First-principles data

PBEsol+SOC gives the (110) surface of Co1 Ti4 Zn3 (P4/mmm, tetragonal) (film 4.3 angstroms in thickness) a magnetization M of 0.38 μB per atom.

DFT-LDA predicts that Fe5Ir (Cmmm) has a magnetization M of 2.04 μB per atom.

HSE predicts that a (10-10) film of MnNi5 (about 7 Å thick ({11-20} on the underlying hexagonal axes)) has a magnetization M of 1.33 μB per atom.

r2SCAN+D3(BJ) predicts that Ce2 O2 S1 (P-3m1, trigonal) (remark: doubtful: the smearing may have much effect on the result) has a magnetization M of 0.40 μB per atom.